DFT results

TaCl5 adsorbed on a full inhibitor layer of (dimethylamino)trimethylsilane (bound by SiMe3(NMe2) + H* → SiC3H9* + C2H7N; 2.8 per nm²) on non-crystalline SiO2 with 4.1 surface OH groups per square nanometer (1.45 nm² surface unit cell) was studied in transition-state theory on optB88-vdW//r²SCAN+rVV10 (remark: not checked against measurements; one patch of a glass that a learned potential made; the slab has a lower form; with estimated vibrations), where its log10 of the rate constant of molecular desorption in s⁻¹ (250 °C) equals 11.0, its log10 of the rate constant of molecular desorption in s⁻¹ (400 °C) equals 12.3 and its log10 of the rate constant of molecular desorption in s⁻¹ (550 °C) equals 13.1.

Tricarbonyl(trimethylenemethane)ruthenium adsorbed on a full inhibitor layer of butylphosphonic acid (bound by BuPO3H2 → PC4H10O3* + ½ H2; 5.4 per nm²), less one molecule per cell, on clean Cu(111) (1.48 nm² surface unit cell) was studied in transition-state theory on optB88-vdW//r²SCAN+rVV10 (remark: not checked against measurements; the reference layer relaxed to a lower form; with estimated vibrations), where its log10 of the rate constant of molecular desorption in s⁻¹ (150 °C) equals 11.9 and its log10 of the rate constant of molecular desorption in s⁻¹ (250 °C) equals 13.0.

Dichlorobis(cyclopentadienyl)hafnium adsorbed on a full inhibitor layer of bis(dimethylamino)dimethylsilane (bound by SiMe2(NMe2)2 → SiC6H17N2* + ½ H2; 1.9 per nm²) on clean Ru(0001) (1.57 nm² surface unit cell) was studied in transition-state theory on rev-vdW-DF2//r²SCAN+rVV10 (remark: not checked against measurements; with estimated vibrations), where its log10 of the rate constant of molecular desorption in s⁻¹ (150 °C) equals 12.2.

Within transition-state theory on rev-vdW-DF2//r²SCAN+rVV10, H2 adsorbed on a full inhibitor layer of butanethiol (bound by BuSH → C4H9* + S* + ½ H2; 2.7 per nm²) on clean W(110) (1.48 nm² surface unit cell) (remark: r2SCAN+rVV10 missed its lab check on layers' densities and losses) is found to have a log10 of the rate constant of molecular desorption in s⁻¹ (150 °C) of 12.2, a log10 of the rate constant of molecular desorption in s⁻¹ (250 °C) of 12.2, a log10 of the rate constant of molecular desorption in s⁻¹ (350 °C) of 12.2 and a log10 of the rate constant of molecular desorption in s⁻¹ (450 °C) of 12.1.